Calculated properties

At the level of a mean-field microkinetic model on r2SCAN+rVV10//rev-vdW-DF2 (worse than guessing on published processes), Ru-on-Ru(10-15) thermal ALD with pulse sequence Ru(PhEt)(chd), O₃, H₂ (doses: 10 Pa for 2 s then 100 Pa for 10 s then 100 Pa for 10 s, with 5 s purges, PhEt: ethylbenzene, chd: 1,3-cyclohexadiene) (remark: this model missed its lab check; every site acts as a step edge in the model; the precursor already loosens a ligand as it lands; the model has no sink for the precursor's carbon, so any that stays limits growth; no growth of Ru; that may be false, as this functional puts deposition too far uphill; not yet steady; a gap in growth may be false, as a full layer can jam in the model) shows a net growth per cycle (GPC) of Ru at 100 °C of 0.032 atoms/nm².